Relaxed structures from a DFT study of H on Sb's site in Al4Sb3As (P-43m)

They can include metastable forms and reference structures, such as a clean host or a free molecule. Learned potentials proposed many of the starting structures, and made any amorphous part.

A periodic cell (Al24As6HSb17, charge +1, net moment 1 μB), relaxed in HSE06:
48
Lattice="-6.0351 -6.0351 6.0351 -6.0351 6.0351 6.0351 -6.0351 0 -12.0703" pbc="T T T"
Sb -8.904 0.144 -9.068
Al -10.516 -1.386 -7.565
Al -7.426 1.517 -7.298
Sb -9.043 -3.002 -6.096
As -11.996 -0.03 -6.072
As -6.049 -0.017 -5.938
Sb -9.082 3.046 -5.946
Al -10.83 -4.371 -4.731
Al -13.293 -1.683 -4.735
Al -13.489 4.595 -4.59
Al -7.538 -1.489 -4.529
Al -10.636 1.408 -4.535
Al -4.642 1.46 -4.492
H -12.057 -3.034 -4.316
Sb -14.895 -0.203 -3.072
Sb -6.06 -3.03 -2.964
Sb -3.045 -0.034 -3.011
Sb -12.083 3.015 -2.999
Sb -6.156 3.034 -2.972
Sb -9.196 -0.139 -2.947
Al -16.615 -1.46 -1.468
Al -13.521 1.399 -1.467
Al -4.59 -1.472 -1.406
Al -7.568 1.382 -1.42
Al -10.667 4.608 -1.427
Al -10.767 -1.533 -1.254
As -6.042 -0.007 0.024
Sb -9.09 3.018 -0.002
Sb -9.087 -3.05 0.089
As -12.151 0.016 0.1
Al -4.58 1.469 1.447
Al -7.454 -1.47 1.481
Al -10.624 1.46 1.495
Al -7.501 4.558 1.455
Al -13.667 -1.342 1.565
Sb -5.934 -3.053 3.003
Sb -9.057 -0.031 3.033
Sb -15.324 0.208 3.034
Sb -6.038 3.006 3.036
Al -7.483 -4.597 4.516
Al -10.659 -1.456 4.596
Al -7.492 1.425 4.602
Al -13.57 1.454 4.625
Sb -9.047 -3.056 5.98
As -12.091 -0.012 6.053
Sb -9.034 3.003 6.07
Al -10.524 1.34 7.493
As -12.086 0.007 12.013

A periodic cell (Al24As6HSb17), relaxed in HSE06:
48
Lattice="-6.0351 -6.0351 6.0351 -6.0351 6.0351 6.0351 -6.0351 0 -12.0703" pbc="T T T"
Sb -8.796 0.231 -9.09
Al -10.425 -1.342 -7.603
Al -7.295 1.679 -7.313
Sb -9.049 -3.044 -6.127
As -6.039 0.005 -5.976
Sb -9.097 3.04 -5.953
Al -11.072 -4.089 -4.699
Al -13.01 -1.947 -4.712
Al -7.552 -1.493 -4.595
Al -10.652 1.369 -4.579
Al -13.435 4.641 -4.641
Al -4.617 1.448 -4.512
Sb -14.802 -0.297 -3.173
Sb -9.251 -0.216 -2.965
Sb -3.008 -0.046 -3.045
Sb -12.071 3.014 -3.037
Sb -6.174 3.029 -3.02
H -12.093 -3.019 -1.626
Al -16.571 -1.423 -1.509
Al -7.58 1.342 -1.467
Al -13.539 1.372 -1.532
Al -10.643 4.648 -1.493
Al -4.565 -1.491 -1.449
Al -10.852 -1.673 -1.26
Sb -9.085 3.019 -0.061
As -6.006 -0.007 -0.013
Sb -9.052 -3.058 0.076
As -12.162 -0.015 0.052
Al -10.616 1.44 1.433
Al -4.511 1.492 1.389
Al -7.472 4.545 1.403
Al -7.412 -1.476 1.453
Al -13.717 -1.308 1.551
Sb -15.381 0.305 2.949
Sb -5.866 -3.041 2.971
Sb -9.034 -0.027 2.992
Sb -12.089 2.997 3.013
Sb -5.995 3.01 2.995
Al -7.45 -4.592 4.483
Al -10.642 -1.474 4.551
Al -13.576 1.436 4.572
Al -7.448 1.42 4.568
Sb -8.988 -3.013 5.94
As -5.96 -0.075 5.953
As -12.062 -0.009 6.007
Sb -8.993 3.008 6.045
Al -10.46 1.308 7.471
As -12.021 0.054 11.979

A periodic cell (Al24As6HSb17, charge -1, net moment 1 μB), relaxed in HSE06 with forces of up to 0.13 eV/Å left:
48
Lattice="-6.0351 -6.0351 6.0351 -6.0351 6.0351 6.0351 -6.0351 0 -12.0703" pbc="T T T"
Sb -8.874 0.141 -9.077
Al -10.486 -1.385 -7.57
Al -7.248 1.616 -7.448
Sb -9.114 -3.056 -6.054
As -11.993 -0.068 -6.064
As -6.045 -0.022 -5.985
Sb -9.032 3.011 -6.004
Al -11.118 -4.148 -4.564
Al -7.553 -1.484 -4.592
Al -10.6 1.406 -4.588
Al -4.612 1.472 -4.571
Al -13.461 4.611 -4.629
Al -12.918 -1.901 -4.514
Sb -14.824 -0.253 -3.12
Sb -9.161 -0.123 -2.965
Sb -3.024 -0.013 -3.044
Sb -12.072 3.001 -3.023
Sb -6.108 3.062 -3.018
H -12.14 -3.093 -1.763
Al -10.962 -1.623 -1.525
Al -4.575 -1.482 -1.456
Al -16.565 -1.426 -1.465
Al -13.557 1.404 -1.467
Al -7.52 1.393 -1.472
Al -10.635 4.624 -1.471
Sb -9.138 -2.984 -0.043
As -12.126 -0.003 0.035
As -6.008 -0.004 -0.005
Sb -9.062 3.014 -0.033
Al -7.462 -1.497 1.413
Al -10.62 1.436 1.445
Al -4.508 1.48 1.408
Al -7.469 4.553 1.439
Al -13.671 -1.324 1.514
Sb -5.931 -3.049 2.974
Sb -9.024 -0.03 3.004
Sb -15.345 0.246 2.963
Sb -12.098 2.993 3.021
Sb -5.986 3.008 3.024
Al -7.473 -4.59 4.533
Al -10.591 -1.478 4.602
Al -13.59 1.442 4.592
Al -7.438 1.404 4.593
As -6.003 -5.997 5.98
As -12.063 -0.011 6.025
Sb -9.013 2.992 6.038
Sb -8.925 -2.979 6.054
Al -10.485 1.318 7.496

A periodic cell (Al24As6HSb17, charge -2), relaxed in HSE06:
48
Lattice="-6.0351 -6.0351 6.0351 -6.0351 6.0351 6.0351 -6.0351 0 -12.0703" pbc="T T T"
Sb -8.787 0.206 -9.003
Al -10.444 -1.37 -7.558
Al -6.954 1.865 -7.521
As -11.991 -0.086 -6.054
Sb -9.106 -3.083 -6.05
As -6.053 -0.007 -6.011
Sb -9 2.95 -6.031
Al -11.151 -4.167 -4.553
Al -7.565 -1.463 -4.607
Al -10.559 1.356 -4.568
Al -4.598 1.426 -4.572
Al -13.486 4.602 -4.584
Al -12.903 -1.894 -4.469
Sb -14.917 -0.253 -3.136
H -12.081 -1.348 -3.019
Sb -3.016 -0.042 -3.024
Sb -12.069 2.956 -3.023
Sb -6.13 2.999 -3.016
Sb -9.225 -0.256 -2.911
Al -11.238 -1.896 -1.578
Al -4.585 -1.523 -1.453
Al -7.562 1.315 -1.489
Al -13.582 1.358 -1.477
Al -10.65 4.602 -1.463
Al -16.575 -1.463 -1.438
Sb -9.162 -3.005 -0.052
As -12.148 -0.083 0.004
As -6.016 -0.038 0
Sb -9.076 2.968 -0.037
Al -7.485 -1.527 1.417
Al -10.654 1.375 1.418
Al -4.487 1.421 1.437
Al -7.481 4.508 1.444
Al -13.693 -1.369 1.509
Sb -5.938 -3.038 3.008
Sb -9.053 -0.058 3.012
Sb -15.345 0.204 2.956
Sb -12.112 2.968 2.994
Sb -5.991 2.964 3.033
Al -7.469 -4.61 4.563
Al -10.617 -1.528 4.611
Al -13.616 1.423 4.591
Al -7.452 1.373 4.608
As -12.088 -0.038 6.025
Sb -8.94 -3.007 6.08
Sb -9.029 2.968 6.063
Al -10.544 1.315 7.514
As -12.048 -0.006 12.038

A periodic cell (Al24As6HSb17, charge -4), relaxed in HSE06 with forces of up to 0.13 eV/Å left:
48
Lattice="-6.0351 -6.0351 6.0351 -6.0351 6.0351 6.0351 -6.0351 0 -12.0703" pbc="T T T"
Sb -8.992 0.093 -8.992
Al -7.065 2.008 -8.036
Al -10.58 -1.388 -7.454
As -6.084 0.123 -6.165
Sb -8.979 2.964 -6.124
As -12.069 -5.964 -5.958
Sb -9.152 -3.049 -5.939
As -12.098 -0.083 -5.937
Al -7.514 -1.363 -4.693
Al -4.599 1.461 -4.666
Al -10.589 1.454 -4.639
Al -11.135 -4.076 -4.205
Al -12.938 -1.994 -4.01
Sb -6.096 -3.015 -3.062
Sb -14.967 -0.159 -3.05
Sb -9.146 -0.095 -3.005
Sb -3.036 0.021 -3.024
Sb -12.09 3.003 -3.009
H -11.034 -3.545 -2.457
Al -11.129 -1.794 -1.939
Al -4.605 -1.484 -1.471
Al -7.532 1.402 -1.507
Al -10.634 4.646 -1.467
Al -16.627 -1.387 -1.359
Al -13.598 1.444 -1.401
Sb -9.178 -2.928 -0.135
As -12.082 -0.059 -0.065
As -6.058 -0.013 -0.009
Sb -9.073 3.004 -0.016
Al -7.527 -1.515 1.408
Al -13.61 -1.396 1.428
Al -10.673 1.402 1.414
Al -4.544 1.426 1.443
Al -1.476 -1.405 1.465
Al -7.488 4.556 1.469
Sb -15.22 0.12 2.932
Sb -12.087 -2.998 3.003
Sb -6.023 -3.027 3.035
Sb -9.052 -0.013 3.026
Sb -6.004 3.016 3.057
Al -13.611 1.441 4.581
Al -7.429 1.394 4.641
Al -7.513 -4.58 4.652
Al -10.573 -1.509 4.655
As -12.078 -0.004 6.037
Sb -9.057 2.989 6.045
Sb -8.935 -2.954 6.209
Al -10.567 1.368 7.548

A periodic cell (Al24As6HSb17, charge -3, net moment 1 μB), relaxed in HSE06:
48
Lattice="-6.0351 -6.0351 6.0351 -6.0351 6.0351 6.0351 -6.0351 0 -12.0703" pbc="T T T"
Al -7.462 -1.427 -10.607
Sb -8.859 0.167 -8.998
Al -7.042 1.975 -7.707
Al -10.483 -1.385 -7.505
As -6.063 0.061 -6.102
As -12.044 -5.981 -5.985
Sb -9.074 -3.08 -6.03
As -12.052 -0.145 -5.985
Sb -9.032 2.952 -6.049
Al -7.517 -1.421 -4.657
Al -10.577 1.344 -4.586
Al -4.592 1.425 -4.612
Al -11.066 -4.076 -4.386
Al -12.991 -2.012 -4.286
Sb -14.962 -0.235 -3.101
H -12.067 -1.267 -3.021
Sb -3.017 -0.035 -3.024
Sb -12.071 2.951 -3.024
Sb -6.113 2.995 -3.036
Sb -9.176 -0.238 -2.947
Al -11.15 -1.989 -1.736
Al -4.579 -1.531 -1.459
Al -13.566 1.349 -1.46
Al -7.548 1.324 -1.512
Al -10.644 4.61 -1.474
Al -16.62 -1.423 -1.391
Sb -9.126 -3.012 -0.068
As -12.092 -0.134 -0.056
As -6.028 -0.047 -0.007
Sb -9.076 2.964 -0.044
Al -7.489 -1.534 1.423
Al -10.662 1.354 1.392
Al -4.519 1.41 1.439
Al -13.657 -1.386 1.46
Al -7.487 4.502 1.45
Sb -5.956 -3.039 3.027
Sb -9.052 -0.049 3.012
Sb -15.278 0.167 2.953
Sb -12.1 2.974 2.969
Sb -6.002 2.97 3.057
Al -7.478 -4.61 4.601
Al -10.612 -1.535 4.604
Al -7.438 1.349 4.636
Al -13.583 1.414 4.586
As -12.075 -0.047 6.032
Sb -8.976 -3.013 6.095
Sb -9.027 2.961 6.067
Al -10.557 1.325 7.537

A periodic cell (Al24As6HSb17, charge +2), relaxed in DD-RSH-CAM:
48
Lattice="-6.0351 -6.0351 6.0351 -6.0351 6.0351 6.0351 -6.0351 0 -12.0703" pbc="T T T"
Al -7.781 1.135 -7.136
Sb -9.074 -3.008 -6.088
As -12.008 -0.044 -6.068
Sb -9.086 3.07 -5.969
As -6.029 -0.065 -5.944
Al -10.854 -4.371 -4.703
Al -13.299 -1.692 -4.718
Al -10.67 1.44 -4.562
Al -7.501 -1.557 -4.534
Al -4.677 1.48 -4.496
H -12.068 -3.037 -4.199
Sb -14.895 -0.205 -3.083
Sb -9.081 -0.029 -3.043
Sb -3.062 -0.027 -3.046
Sb -12.094 3.016 -2.994
Sb -6.119 3.075 -2.963
Sb -6.038 -3.038 -2.929
Al -13.55 1.415 -1.479
Al -10.636 4.587 -1.457
Al -4.577 -1.446 -1.403
Al -7.511 1.427 -1.42
Al -10.4 -1.144 -1.076
As -6.043 -0.003 0.018
Sb -9.073 3.019 -0.008
Sb -9.085 -3.077 0.067
As -12.164 0.066 0.106
Al -4.628 1.509 1.432
Al -7.496 4.566 1.446
Al -7.445 -1.483 1.468
Al -10.608 1.49 1.509
Al -13.638 -1.356 1.567
Sb -2.963 0.048 2.905
Sb -5.958 -3.086 2.988
Sb -9.038 -0.033 3.009
Sb -15.316 0.199 3.007
Sb -6.061 3.019 3.052
Al -7.505 -4.614 4.505
Al -4.534 -1.422 4.5
Al -10.625 -1.425 4.603
Al -13.553 1.421 4.604
Al -7.495 1.41 4.601
As -6.06 -6.02 5.979
Sb -9.042 -3.059 5.978
Sb -9.042 2.99 6.047
As -12.084 -0.013 6.054
Al -7.438 4.553 7.439
Al -10.521 1.336 7.485
Al -10.597 -1.433 10.584

A periodic cell (Al24As6HSb17, charge +1, net moment 1 μB), relaxed in DD-RSH-CAM:
48
Lattice="-6.0351 -6.0351 6.0351 -6.0351 6.0351 6.0351 -6.0351 0 -12.0703" pbc="T T T"
Sb -8.895 0.153 -9.074
Al -10.511 -1.379 -7.569
Al -7.416 1.53 -7.306
Sb -9.047 -3.001 -6.094
As -11.997 -0.04 -6.067
As -6.046 -0.012 -5.94
Sb -9.079 3.048 -5.947
Al -10.831 -4.366 -4.714
Al -13.286 -1.693 -4.716
Al -13.488 4.596 -4.592
Al -7.536 -1.487 -4.534
Al -10.632 1.406 -4.54
Al -4.639 1.459 -4.487
H -12.053 -3.035 -4.319
Sb -14.896 -0.207 -3.067
Sb -6.056 -3.035 -2.973
Sb -9.203 -0.148 -2.957
Sb -3.046 -0.032 -3.005
Sb -12.079 3.016 -3.002
Sb -6.165 3.029 -2.969
Al -16.62 -1.458 -1.461
Al -13.524 1.403 -1.466
Al -4.593 -1.473 -1.409
Al -7.577 1.37 -1.421
Al -10.663 4.609 -1.426
Al -10.783 -1.549 -1.267
As -6.042 -0.007 0.024
Sb -9.086 3.018 -0.002
Sb -9.09 -3.054 0.087
As -12.154 0.014 0.095
Al -4.581 1.471 1.447
Al -7.462 -1.466 1.477
Al -10.619 1.454 1.488
Al -7.503 4.563 1.457
Al -13.67 -1.338 1.567
Sb -5.935 -3.048 3
Sb -9.055 -0.025 3.038
Sb -15.322 0.211 3.039
Sb -6.041 3.008 3.038
Al -7.485 -4.594 4.514
Al -10.658 -1.459 4.593
Al -7.489 1.424 4.609
Al -13.566 1.454 4.626
As -6.05 -6.018 5.982
Sb -9.043 -3.053 5.983
As -12.088 -0.014 6.053
Sb -9.036 3.004 6.069
Al -10.523 1.339 7.495

A periodic cell (Al24As6HSb17), relaxed in DD-RSH-CAM:
48
Lattice="-6.0351 -6.0351 6.0351 -6.0351 6.0351 6.0351 -6.0351 0 -12.0703" pbc="T T T"
Sb -8.792 0.236 -9.089
Al -10.426 -1.338 -7.612
Al -7.292 1.685 -7.32
Sb -9.048 -3.038 -6.134
As -6.039 0.011 -5.976
Sb -9.095 3.042 -5.953
Al -11.066 -4.081 -4.69
Al -13.011 -1.952 -4.713
Al -7.546 -1.495 -4.598
Al -10.648 1.371 -4.576
Al -13.437 4.641 -4.641
Al -4.618 1.454 -4.51
Sb -14.796 -0.303 -3.162
Sb -9.25 -0.224 -2.968
Sb -3.011 -0.043 -3.049
Sb -12.074 3.014 -3.036
Sb -6.174 3.031 -3.011
H -12.1 -3.022 -1.617
Al -16.577 -1.422 -1.503
Al -7.585 1.338 -1.47
Al -13.536 1.373 -1.527
Al -10.648 4.644 -1.487
Al -4.561 -1.488 -1.448
Al -10.857 -1.686 -1.276
Sb -9.081 3.021 -0.063
As -12.159 -0.025 0.046
As -6.007 -0.007 -0.016
Sb -9.053 -3.054 0.074
Al -10.618 1.441 1.425
Al -4.515 1.488 1.393
Al -7.472 4.544 1.406
Al -7.412 -1.474 1.452
Al -13.717 -1.307 1.554
Sb -5.863 -3.044 2.964
Sb -9.035 -0.02 2.985
Sb -15.385 0.304 2.962
Sb -12.08 3.001 3.013
Sb -5.999 3.007 3
Al -7.452 -4.593 4.475
Al -10.636 -1.468 4.549
Al -13.572 1.442 4.573
Al -7.451 1.415 4.571
As -5.99 -5.973 5.949
Sb -8.993 -3.022 5.935
As -5.955 -0.075 5.956
As -12.064 -0.011 6.005
Sb -8.994 3.006 6.044
Al -10.456 1.3 7.47

A periodic cell (Al24As6HSb17, charge -1, net moment 1 μB), relaxed in DD-RSH-CAM:
48
Lattice="-6.0351 -6.0351 6.0351 -6.0351 6.0351 6.0351 -6.0351 0 -12.0703" pbc="T T T"
Sb -8.869 0.147 -9.075
Al -10.484 -1.382 -7.57
Al -7.236 1.625 -7.456
Sb -9.118 -3.06 -6.051
As -11.994 -0.07 -6.062
As -6.047 -0.019 -5.988
Sb -9.029 3.008 -6.007
Al -11.122 -4.148 -4.555
Al -7.554 -1.483 -4.595
Al -10.599 1.404 -4.589
Al -4.613 1.472 -4.572
Al -13.46 4.614 -4.629
Al -12.915 -1.901 -4.509
Sb -14.822 -0.256 -3.123
Sb -9.168 -0.13 -2.962
Sb -3.025 -0.012 -3.045
Sb -12.072 3 -3.023
Sb -6.109 3.063 -3.018
H -12.139 -3.089 -1.764
Al -10.972 -1.632 -1.527
Al -4.577 -1.482 -1.455
Al -16.564 -1.423 -1.463
Al -13.558 1.403 -1.467
Al -7.521 1.389 -1.474
Al -10.635 4.626 -1.471
Sb -9.14 -2.984 -0.046
As -12.126 -0.006 0.031
As -6.008 -0.003 -0.005
Sb -9.062 3.013 -0.034
Al -7.462 -1.497 1.412
Al -10.621 1.435 1.442
Al -4.508 1.48 1.407
Al -7.468 4.552 1.438
Al -13.672 -1.324 1.514
Sb -5.93 -3.048 2.975
Sb -9.024 -0.03 3.004
Sb -15.345 0.249 2.961
Sb -12.099 2.993 3.019
Sb -5.985 3.008 3.026
Al -7.472 -4.59 4.534
Al -10.592 -1.478 4.603
Al -13.589 1.44 4.593
Al -7.437 1.403 4.595
As -6.001 -5.994 5.983
As -12.063 -0.01 6.026
Sb -9.013 2.993 6.04
Sb -8.922 -2.975 6.057
Al -10.486 1.316 7.497

A periodic cell (Al24As6HSb17, charge -2), relaxed in DD-RSH-CAM:
48
Lattice="-6.0351 -6.0351 6.0351 -6.0351 6.0351 6.0351 -6.0351 0 -12.0703" pbc="T T T"
Sb -8.786 0.209 -9.001
Al -10.443 -1.369 -7.556
Al -6.952 1.867 -7.53
As -11.992 -0.088 -6.051
Sb -9.11 -3.087 -6.047
As -6.056 -0.004 -6.015
Sb -8.997 2.946 -6.035
Al -7.565 -1.462 -4.61
Al -10.558 1.354 -4.569
Al -4.599 1.426 -4.573
Al -13.485 4.604 -4.584
Al -11.154 -4.165 -4.543
Al -12.902 -1.893 -4.463
Sb -14.915 -0.256 -3.139
H -12.081 -1.355 -3.019
Sb -3.015 -0.042 -3.024
Sb -12.069 2.955 -3.023
Sb -6.131 3 -3.016
Sb -9.227 -0.259 -2.909
Al -11.239 -1.895 -1.585
Al -4.586 -1.523 -1.453
Al -7.561 1.313 -1.49
Al -13.582 1.356 -1.477
Al -10.65 4.605 -1.463
Al -16.574 -1.461 -1.435
Sb -9.166 -3.002 -0.057
As -12.147 -0.085 0.001
As -6.016 -0.037 0
Sb -9.076 2.968 -0.039
Al -7.485 -1.527 1.416
Al -10.655 1.374 1.415
Al -4.487 1.421 1.436
Al -7.48 4.508 1.443
Al -13.694 -1.368 1.508
Sb -5.937 -3.037 3.009
Sb -9.053 -0.058 3.012
Sb -15.346 0.207 2.954
Sb -12.114 2.968 2.992
Sb -5.99 2.964 3.035
Al -7.468 -4.61 4.565
Al -10.617 -1.528 4.613
Al -13.616 1.423 4.591
Al -7.451 1.372 4.611
As -12.088 -0.037 6.025
Sb -8.936 -3.004 6.084
Sb -9.029 2.968 6.064
Al -10.545 1.314 7.514
As -12.045 -0.002 12.042

A periodic cell (Al24As6HSb17, charge -4), relaxed in DD-RSH-CAM with forces of up to 0.11 eV/Å left:
48
Lattice="-6.0351 -6.0351 6.0351 -6.0351 6.0351 6.0351 -6.0351 0 -12.0703" pbc="T T T"
Sb -8.989 0.097 -8.987
Al -7.06 2.008 -8.036
Al -10.579 -1.387 -7.452
As -6.087 0.125 -6.167
Sb -8.975 2.959 -6.129
As -12.067 -5.961 -5.955
Sb -9.155 -3.053 -5.936
As -12.099 -0.086 -5.934
Al -7.516 -1.361 -4.695
Al -4.6 1.462 -4.668
Al -10.588 1.453 -4.64
Al -11.136 -4.077 -4.202
Al -12.938 -1.993 -4.012
Sb -6.099 -3.015 -3.064
Sb -14.964 -0.163 -3.054
Sb -9.15 -0.099 -3.002
Sb -3.037 0.022 -3.024
Sb -12.09 3.002 -3.009
H -11.045 -3.54 -2.462
Al -11.13 -1.797 -1.939
Al -4.606 -1.485 -1.471
Al -7.532 1.401 -1.507
Al -10.635 4.648 -1.467
Al -16.626 -1.385 -1.357
Al -13.599 1.442 -1.4
Sb -9.18 -2.925 -0.139
As -12.081 -0.062 -0.068
As -6.058 -0.012 -0.009
Sb -9.073 3.004 -0.017
Al -7.526 -1.515 1.407
Al -13.61 -1.396 1.425
Al -10.674 1.401 1.412
Al -4.544 1.425 1.443
Al -1.475 -1.403 1.467
Al -7.487 4.555 1.469
Sb -15.221 0.123 2.928
Sb -12.087 -2.997 3.003
Sb -6.022 -3.026 3.036
Sb -9.052 -0.012 3.026
Sb -6.001 3.016 3.06
Al -13.61 1.439 4.582
Al -7.428 1.392 4.643
Al -7.512 -4.579 4.654
Al -10.573 -1.508 4.656
As -12.078 -0.004 6.038
Sb -9.057 2.99 6.046
Sb -8.932 -2.95 6.213
Al -10.567 1.367 7.548

A periodic cell (Al24As6HSb17, charge -3, net moment 1 μB), relaxed in DD-RSH-CAM:
48
Lattice="-6.0351 -6.0351 6.0351 -6.0351 6.0351 6.0351 -6.0351 0 -12.0703" pbc="T T T"
Al -7.461 -1.425 -10.606
Sb -8.857 0.17 -8.995
Al -7.038 1.974 -7.71
Al -10.483 -1.384 -7.503
As -6.065 0.063 -6.104
Sb -9.029 2.948 -6.052
As -12.042 -5.979 -5.982
Sb -9.077 -3.085 -6.027
As -12.053 -0.147 -5.983
Al -7.518 -1.419 -4.659
Al -10.576 1.342 -4.586
Al -4.593 1.426 -4.614
Al -11.07 -4.077 -4.383
Al -12.988 -2.009 -4.283
Sb -14.959 -0.239 -3.104
H -12.067 -1.274 -3.021
Sb -3.017 -0.034 -3.024
Sb -12.071 2.95 -3.024
Sb -6.114 2.996 -3.037
Sb -9.179 -0.241 -2.944
Al -11.153 -1.986 -1.738
Al -4.58 -1.531 -1.459
Al -13.566 1.348 -1.46
Al -7.547 1.322 -1.512
Al -10.645 4.612 -1.475
Al -16.619 -1.421 -1.389
Sb -9.129 -3.008 -0.072
As -12.091 -0.135 -0.057
As -6.029 -0.047 -0.007
Sb -9.076 2.964 -0.046
Al -7.49 -1.535 1.422
Al -10.663 1.353 1.391
Al -4.52 1.41 1.438
Al -7.486 4.502 1.45
Al -13.658 -1.385 1.459
Sb -5.955 -3.039 3.028
Sb -9.052 -0.048 3.012
Sb -15.28 0.17 2.951
Sb -12.102 2.975 2.967
Sb -6 2.971 3.058
Al -7.477 -4.609 4.602
Al -10.611 -1.535 4.606
Al -7.437 1.348 4.637
Al -13.583 1.413 4.587
As -12.075 -0.047 6.032
Sb -8.972 -3.009 6.1
Sb -9.027 2.962 6.069
Al -10.557 1.323 7.538
